DFT results

## InTe, two-dimensional structure, 2L, parallel orientation, Te eclipsing Te
PBE+D3(BJ) results
valence band maximum below the vacuum level: 5.19 eV